DFT results

the study of a defect in HSE06 (on r2SCAN's structures) run on β-AlLi5O4, F substitutional on O finished: dopant donor level below the conduction-band bottom, by HSE06 = 1.10 eV, defect's acceptor level by HSE06, above the valence-band top = 5.68 eV, defect's deepest level by HSE06, from the nearer band edge = 1.10 eV